Computed values

At the DFT (r2SCAN) level, Ba2CrNbO6 (space group R3m) shows a D<sub>calc</sub> of 6.19 g/cm³, an energy above the convex hull of competing phases of 30 meV per atom and a crystal binding energy relative to isolated atoms of 6.13 eV per atom.
At the DFT (r2SCAN) level, GaPtNi<sub>4</sub>Mn<sub>4</sub> (space group R-3m) shows an atomic volume of 12.9 Å3/atom.
According to DFT (r2SCAN), Pd<sub>2</sub>CuRbS<sub>4</sub> (space group C2/m) has a computed bandgap of 0.14 eV.
According to DFT (r2SCAN), Cs3IO5 (space group Cmcm) has an atomic volume of 22.1 Å3/atom.
According to DFT (r2SCAN), ReP2O7 (space group P21) has an atomic volume of 13.3 Å3/atom.
At the a study of an altermagnet's splitting in HSE06 (with r²SCAN+U's k-mesh correction) level, LiFeSe<sub>2</sub>O<sub>6</sub> (space group I-42d) (remark: from a coarse k-mesh) shows an average altermagnetic spin splitting (HSE06) of 0.015 eV.
At the DFT (r2SCAN) level, NiPd3S4 (space group P42/m) shows a compression modulus of 126 GPa.
At the DFT (r2SCAN) level, Sc2Hf2B5C (space group P-3m1) shows a D<sub>calc</sub> of 7.55 g/cm³, an energy above the convex hull of competing phases of 26 meV per atom, a crystal binding energy relative to isolated atoms of 6.87 eV per atom and a DOS at E<sub>F</sub> of 0.27 per eV per atom.
At the DFT (PBE) level, GaOs<sub>5</sub>Hf<sub>4</sub> (space group R-3m) shows an atomic volume of 16.7 Å3/atom.
At the DFT (r2SCAN) level, AlMoMn<sub>2</sub> (space group Fm-3m) shows a net magnetic moment μ of 1.33 Bohr magnetons per atom.
At the hybrid DFT (HSE06) level, PbCl2-type BaBrCl (space group Pnma) shows a computed direct band gap of 5.61 eV.
At the DFT (r2SCAN) level, TcWLi<sub>2</sub>O<sub>6</sub> (space group R3) shows a D<sub>calc</sub> of 6.44 g/cm³, an energy above the convex hull of competing phases of 38 meV per atom and a crystal binding energy relative to isolated atoms of 5.60 eV per atom.
At the hybrid DFT (HSE06) level, PtK<sub>2</sub>Br<sub>4</sub> (space group P4/mmm) shows a computed direct band gap of 2.79 eV.
According to DFT (r2SCAN), Al<sub>2</sub>MgKP<sub>3</sub> (space group Ama2) has a formation energy per atom of -0.70 eV per atom.
According to DFT (PBE), CuBr<sub>2</sub>Cl<sub>4</sub> (space group C2/m) has a net magnetic moment μ of 0.00 Bohr magnetons per atom.
At the DFT (r2SCAN) level, Bi<sub>3</sub>Sn<sub>3</sub>Ir<sub>2</sub> (space group R-3) shows an atomic volume of 27.5 Å3/atom.